Calculated properties

r2SCAN+rVV10 gives the NbSb2(001) (C2/m)/AlGaN2(010) (Pmc21) [wurtzite (10-10)] interface, lattice match 2 (remark: this method failed a lab check: work of separation) a work of separation of 2.63 J/m².

r2SCAN+rVV10 with HSE06 band edges gives the HfS2/PtS2 vdW heterojunction (remark: this method failed a lab check: barrier for holes) a hole barrier from the lower sheet into the upper of -0.0332 eV.

r2SCAN+rVV10 with HSE06 band edges predicts that P3221 SiO2(10-10) on P42/mnm SnO2(100) has a valence offset (film less substrate) of -0.368 eV and a conduction offset (film less substrate) of 4.64 eV.

a dielectric-dependent hybrid + spin-orbit coupling gives the β-Al0.25In0.5Ga1.25O3–β-Al0.5In0.5GaO3 heterointerface on a (010) β-Ga2O3 substrate (remark: this method failed a lab check: barrier for holes) a hole barrier from the first layer into the second of -0.0626 eV.

r2SCAN+rVV10 gives Fm-3m Cu(111) on Cmcm YGe(010) a work of separation of 2.62 J/m², a shortest distance across of 2.41 Å and a contact potential of 0.594 eV.

r2SCAN+rVV10 gives the GaF3(10-14) (R-3c)/KBr(100) (Fm-3m) interface a work of separation of 0.435 J/m², a shortest distance across of 2.51 Å and an interface dipole of 2.41 eV.

r2SCAN+rVV10 predicts that the MgSe(100) (Fm-3m)/Li2PdO2(001) (Immm) interface has a work of separation of 0.940 J/m², a shortest distance across of 2.20 Å and an interface dipole of 1.87 eV.

r2SCAN+rVV10 predicts that Sc3Ti2Ta2AlB8C2 in P-6m2 has a density of 6.31 g/cm³, an energy above competing phases of 46 meV/atom, a cohesive energy of 6.95 eV/atom and a states at Fermi level of 0.23 per eV per atom.